Simulation summary

the gas-phase dissociative electron attachment e⁻ + SnMe3(CH2SiMe3) → SnMe3 + CH2SiMe3⁻ was studied in B2GP-PLYP-D3(BJ)//ωB97X-D3(BJ) (remark: not checked against measurements), where its reaction threshold energy from thermochemistry at 0 K equals 2.25 eV.

Within CCSD(T)//ωB97X-D3(BJ), the gas-phase dissociative ionization e⁻ + TeO2F → TeOF⁺ + O + 2 e⁻ (remark: not checked against measurements) is found to have a reaction threshold energy from thermochemistry at 0 K of 11.76 eV.

Within r2SCAN-D4//ωB97X-D3(BJ), the gas-phase dissociative ionization e⁻ + dmbd → CH3C(CH2)C(CH)CH3 + H⁺ + 2 e⁻ (parent molecule: 2,3-dimethyl-1,3-butadiene) is found to have a reaction threshold energy from thermochemistry at 0 K of 18.13 eV.

Within B2GP-PLYP-D3(BJ)//ωB97X-D3(BJ), the gas-phase dissociative ionization e⁻ + OiPr → iPr + O⁺ + 2 e⁻ (parent molecule: isopropoxyl radical) (remark: not checked against measurements) is found to have a reaction threshold energy from thermochemistry at 0 K of 17.44 eV.